{"compound": "GaHf4S8", "space_group": "R-3m", "method": "r2SCAN", "lowest antisite pair formation energy [eV]": 2.18}
{"compound": "AgCdO4V", "space_group": "Pnma", "system": "elements: metals", "method": "r2SCAN", "lowest antisite pair formation energy [eV]": 0.62}
{"compound": "N2PoZr2", "space_group": "P2_1/m", "system": "elements: metals", "method": "r2SCAN", "remark": "another defect is cheaper", "lowest antisite pair formation energy [eV]": 10.90}
{"compound": "CuHfInSe3", "space_group": "Cmcm", "system": "elements: metals", "method": "r2SCAN+rVV10", "lowest antisite pair formation energy [eV]": 2.04}
{"compound": "Li2Mo3Ni2O12", "space_group": "P-1", "system": "elements: metals", "method": "r2SCAN+U", "lowest antisite pair formation energy [eV]": 0.46}
{"compound": "Ca2Sn", "space_group": "Pnma", "system": "elements: metals", "method": "r2SCAN", "remark": "another defect is cheaper", "lowest antisite pair formation energy [eV]": 4.40}
{"compound": "BeRh2S4", "space_group": "Fd-3m", "system": "elements: metals", "method": "r2SCAN", "lowest antisite pair formation energy [eV]": 1.47}
{"compound": "BFe3GaY", "space_group": "P6/mmm", "system": "elements: metals", "method": "r2SCAN", "lowest antisite pair formation energy [eV]": 1.19}
{"compound": "MgMoN2", "space_group": "P-6m2", "system": "elements: metals", "method": "r2SCAN", "lowest antisite pair formation energy [eV]": 4.98}
{"compound": "GeTe3Y", "space_group": "R-3", "system": "elements: metals", "method": "r2SCAN", "lowest antisite pair formation energy [eV]": 1.79}
{"compound": "Ru2SbSc", "space_group": "Fm-3m", "system": "elements: metals", "method": "r2SCAN+rVV10", "lowest antisite pair formation energy [eV]": 2.23}
{"compound": "Ge3Lu5", "space_group": "I4/mcm", "method": "r2SCAN", "remark": "another defect is cheaper", "lowest antisite pair formation energy [eV]": 4.18}
{"compound": "NNa2Rh", "space_group": "Immm", "system": "elements: metals", "method": "r2SCAN", "lowest antisite pair formation energy [eV]": 2.39}
{"compound": "BaPdSe4Sn", "space_group": "I4/mcm", "system": "elements: metals", "method": "r2SCAN", "lowest antisite pair formation energy [eV]": 1.35}
{"compound": "LaNi5", "space_group": "P6/mmm", "system": "elements: metals", "method": "LDA", "remark": "another defect is cheaper", "lowest antisite pair formation energy [eV]": 4.59}
{"compound": "La3SbSe3", "space_group": "R3c", "system": "elements: metals", "method": "r2SCAN", "lowest antisite pair formation energy [eV]": 6.60}
{"compound": "Al2NY6", "space_group": "Fm-3m", "method": "r2SCAN", "lowest antisite pair formation energy [eV]": 2.43}
{"compound": "Al4Rh3", "space_group": "Cmmm", "system": "elements: metals", "method": "r2SCAN", "lowest antisite pair formation energy [eV]": 2.95}
{"compound": "half-Heusler PtSbSm", "system": "elements: metals", "method": "r2SCAN", "remark": "another defect is cheaper", "lowest antisite pair formation energy [eV]": 5.75}
{"compound": "CdInPSe", "space_group": "R3m", "method": "r2SCAN+rVV10", "lowest antisite pair formation energy [eV]": 0.41}
{"compound": "Li5N3Zn2", "space_group": "R3m", "method": "r2SCAN", "lowest antisite pair formation energy [eV]": 0.35}
{"compound": "LiNiO4V", "space_group": "Imma", "method": "r2SCAN+U", "lowest antisite pair formation energy [eV]": 0.14}
{"compound": "BaMg2Sb2", "space_group": "P-3m1", "system": "elements: metals", "method": "r2SCAN", "lowest antisite pair formation energy [eV]": 3.11}
{"compound": "Tb19As7Se18", "space_group": "P1", "system": "elements: metals", "method": "r2SCAN+rVV10", "remark": "another defect is cheaper", "lowest antisite pair formation energy [eV]": 5.02}
{"compound": "Mg2Ni9Pr", "space_group": "R-3m", "method": "r2SCAN", "lowest antisite pair formation energy [eV]": 0.84}
{"compound": "BeHSbSr", "space_group": "P3m1", "system": "elements: metals", "method": "r2SCAN", "remark": "another defect is cheaper", "lowest antisite pair formation energy [eV]": 4.49}
{"compound": "wurtzite InSb", "method": "r2SCAN+rVV10", "lowest antisite pair formation energy [eV]": 1.79}
{"compound": "L10 IrMn", "space_group": "P4/mmm", "method": "r2SCAN", "lowest antisite pair formation energy [eV]": 1.31}
{"compound": "CoPPt", "space_group": "Pnma", "system": "elements: metals", "method": "r2SCAN", "lowest antisite pair formation energy [eV]": 0.71}